Computed values

| formula | space group | system | theory | result |
|---|---|---|---|---|
| CuGaTeSe | I212121 | - | r²SCAN+rVV10 | average phonon frequency of the Cu atoms 125 1/cm; average phonon frequency of the Ga atoms 168 1/cm; average phonon frequency of the Te atoms 125 1/cm; average phonon frequency of the Se atoms 157 1/cm |
| BaSr2AlO4F | I4/mcm | - | r²SCAN | average phonon frequency of the Ba atoms 104 1/cm; average phonon frequency of the Sr atoms 151 1/cm; average phonon frequency of the Al atoms 480 1/cm; average phonon frequency of the O atoms 377 1/cm; average phonon frequency of the F atoms 253 1/cm |
| LuPdAs (lutetium palladium arsenide) | P6̄2m | electrons | HSE06 with spin–orbit coupling | thermopower S with 1e+18 carriers/cm³ at 900 K 0 μV/K; thermopower S with 1e+19 carriers/cm³ at 900 K -1 μV/K; thermopower S with 1e+20 carriers/cm³ at 900 K -8 μV/K; thermopower S with 1e+21 carriers/cm³ at 900 K -51 μV/K |
| LaAuO (lanthanum gold oxide) | P4/nmm | - | HSE06 with spin–orbit coupling | intrinsic electron or hole concentration at 300 K 5.5e+16 per cm³; intrinsic electron or hole concentration at 600 K 3.6e+18 per cm³; intrinsic electron or hole concentration at 900 K 1.9e+19 per cm³ |